compound; space group; theory; result
LaMg2Ni9; R-3m; r²SCAN; "number of electrons in occupied 5d states per La atom 2.7; centroid of the occupied La 5d PDOS (EF = 0) -2.99 eV; number of electrons in occupied 4f states per La atom 0.3; centroid of the occupied La 4f PDOS (EF = 0) -1.91 eV; number of electrons in occupied 3d states per Ni atom 8.9; centroid of the occupied Ni 3d PDOS (EF = 0) -1.88 eV"
zinc thioindate (ZnIn2S4); P-42m; r²SCAN; electron effective mass 0.22 mₑ